A film, in (10$\bar{1}$0) orientation, of CsY (thickness ≈ 8 Å, K substituted for the outermost Cs) was studied in GGA-PBEsol, where its work function equals 2.41 eV.

half-Heusler HfPtGe in F$\bar{4}$3m, No. 216 was studied in GGA-PBEsol, where its calculated band gap equals 1.17 eV.

The (010) surface of orthorhombic Mo$_3$WSi$_8$ in Immm, No. 71 (7.9 Å slab) was studied in PET-OMAD-S (machine-learned potential), where its surface energy equals 2.43 J/m².

Within GGA-PBEsol, a Bi dopant on a Ge site (site 3 of 3) in monoclinic Ge$_3$Si$_5$ in Cm, No. 8 (doped with 16.7% bismuth) is found to have a calculated gap between filled and empty levels of 0.000 eV.

The (11$\bar{2}$0) surface of trigonal ScGaAlN$_3$ in P3m1, No. 156 (6.1 Å slab) was studied in GGA-PBE, where its electron affinity equals 3.51 eV.

Within r²SCAN+rVV10, the (11$\bar{2}$0) surface of 2H-CuInO$_2$ in P6$_3$/mmc, No. 194 (5.0 Å slab) is found to have an electron affinity of 4.09 eV.

Within r²SCAN, the (001) surface of cubic CoGe (9.3 Å slab) is found to have a mean distance to the nearest neighbour of 2.339 Å, a distance between the film's outermost nuclei of 7.742 Å and a shortest distance between two atoms of 2.299 Å.

Within r²SCAN, the (010) surface of AgInBi in Imm2 (8.4 Å film) is found to have a density of states within about 0.2 eV of the Fermi level of 0.521 states/eV per atom.